First-principles data

r2SCAN predicts that the scandium iridium gallium germanide Sc$_{3}$IrGa$_{3}$Ge$_{2}$ in P$\bar{6}$2m has a calculated density of 7.25 g/cm³, a formation energy ΔE$_{cp}$ relative to the most competing phases of -50 meV/atom, an E$_{coh}$ per atom of 4.79 eV per atom and a DOS at E$_{F}$ of 0.24 per eV per atom. r2SCAN gives YAlSi in Cmcm a calculated density of 4.07 g/cm³, a formation energy ΔE$_{cp}$ relative to the most competing phases of -10 meV/atom, an E$_{coh}$ per atom of 4.79 eV per atom and a DOS at E$_{F}$ of 0.28 per eV per atom. r2SCAN gives the yttrium aluminum carbide YAl$_{3}$C$_{3}$ in P6$_{3}$/mmc a calculated density of 3.91 g/cm³, a formation energy ΔE$_{cp}$ relative to the most competing phases of -80 meV/atom and an E$_{coh}$ per atom of 5.82 eV per atom. r2SCAN gives the gadolinium palladium antimonide GdPdSb$_{2}$ in P4/nmm a calculated density of 8.82 g/cm³, a formation energy ΔE$_{cp}$ relative to the most competing phases of 50 meV/atom, an E$_{coh}$ per atom of 4.17 eV per atom and a DOS at E$_{F}$ of 0.54 per eV per atom. r2SCAN predicts that the lanthanum palladium germanide LaPdGe$_{3}$ in I4mm has a calculated density of 7.58 g/cm³, a formation energy ΔE$_{cp}$ relative to the most competing phases of 2 meV/atom, an E$_{coh}$ per atom of 4.64 eV per atom and a DOS at E$_{F}$ of 0.23 per eV per atom. r2SCAN predicts that NiAs-type VP in P6$_{3}$/mmc has a calculated density of 4.86 g/cm³, a formation energy ΔE$_{cp}$ relative to the most competing phases of -69 meV/atom, an E$_{coh}$ per atom of 4.95 eV per atom and a DOS at E$_{F}$ of 0.38 per eV per atom. Experiment gives it a density of 4.993 g/cm³ (X-ray). r2SCAN gives W$_{2}$CS$_{2}$ in P6$_{3}$/mmc a calculated density of 9.64 g/cm³, a formation energy ΔE$_{cp}$ relative to the most competing phases of 59 meV/atom, an E$_{coh}$ per atom of 6.45 eV per atom and a DOS at E$_{F}$ of 0.10 per eV per atom. r²SCAN+rVV10 gives Sr$_{8}$(CN$_{2}$)Te$_{7}$ in R$\bar{3}$m a calculated density of 4.64 g/cm³, a formation energy ΔE$_{cp}$ relative to the most competing phases of 32 meV/atom and an E$_{coh}$ per atom of 4.58 eV per atom. r2SCAN gives intermetallic Mg$_{6}$TlIn$_{2}$ in P$\bar{6}$2m a calculated density of 4.73 g/cm³, a formation energy ΔE$_{cp}$ relative to the most competing phases of 3 meV/atom, an E$_{coh}$ per atom of 2.01 eV per atom and a DOS at E$_{F}$ of 0.34 per eV per atom. r2SCAN predicts that intermetallic PuCo$_{3}$ in C2/m has a calculated density of 12.19 g/cm³, a formation energy ΔE$_{cp}$ relative to the most competing phases of -11 meV/atom, an E$_{coh}$ per atom of 4.41 eV per atom and a DOS at E$_{F}$ of 1.18 per eV per atom. r2SCAN predicts that Sc$_{2}$TeO$_{6}$ in P321 has a calculated density of 4.90 g/cm³, a formation energy ΔE$_{cp}$ relative to the most competing phases of -79 meV/atom and an E$_{coh}$ per atom of 5.73 eV per atom. LDA gives beta-Ti$_{6}$Sn$_{5}$ a calculated density of 7.31 g/cm³ and a DOS at E$_{F}$ of 0.99 per eV per atom. r²SCAN+rVV10 gives columbite-type SnO$_{2}$ a calculated density of 7.08 g/cm³, a formation energy ΔE$_{cp}$ relative to the most competing phases of 14 meV/atom and an E$_{coh}$ per atom of 4.99 eV per atom. As measured, SnO2 (P42/mnm) has a cohesive energy of 330 kcal/mol, or 4.77 eV per atom (atomization energy per formula unit). As measured, SnO2 (cassiterite, P42/mnm) has a density of 7 g/cm³ (synthetic). r2SCAN gives the platinum lead phosphide Pt$_{6}$Pb$_{4}$P in P$\bar{6}$m2 a calculated density of 14.30 g/cm³, an E$_{coh}$ per atom of 4.64 eV per atom and a DOS at E$_{F}$ of 0.424 per eV per atom. r2SCAN predicts that intermetallic Pd$_{4}$Tl in I4/m has a calculated density of 12.94 g/cm³, a formation energy ΔE$_{cp}$ relative to the most competing phases of -2 meV/atom, an E$_{coh}$ per atom of 3.90 eV per atom and a DOS at E$_{F}$ of 0.40 per eV per atom. r2SCAN predicts that MgZr$_{4}$C$_{2}$N$_{3}$ in P3m1 has a calculated density of 5.93 g/cm³, a formation energy ΔE$_{cp}$ relative to the most competing phases of 47 meV/atom, an E$_{coh}$ per atom of 6.83 eV per atom and a DOS at E$_{F}$ of 0.10 per eV per atom.